DFT results

Si(CH3)4 + HBr → SiBr(CH3)3 + CH4 (gas-phase protonolysis) by ωB97X-D3(BJ) -> entropy of activation at 298 K and 1 bar (singlet pathway, from separated reactants) -130.6 J/(mol K), change in zero-point energy on going from the free reactants to the singlet transition state 10.9 kJ/mol